Calculated properties

Calculations on an extra hydrogen atom in an interstitial position near the boundary between HfO₂ (amorphous) and WSe₂ (monolayer) (5.3 Å into the amorphous HfO2 from interface 1, bonded to 1 O at charge +1, bonded to 3 Hf at charge -1) with HSE06+D3(BJ) (remark: one site in one model; its depth differs with its charge; this method missed its lab check) yield an Et − EV (+1/-1, ML WSe₂) of 1.51 eV, a (+1/-1) CTL below the CBM of monolayer WSe₂ of 0.24 eV, a (+1/-1) charge transition level above the VBM of amorphous HfO₂ of 3.85 eV and a (+1/-1) charge transition level below the CBM of amorphous HfO₂ of 1.70 eV.